Simulation summary

Crystal & Case & Theory & Work function φ [eV] \\
\hline
TiSi2-type titanium digermanide (010) surface & 10.8 Å slab & LDA & 4.80 \\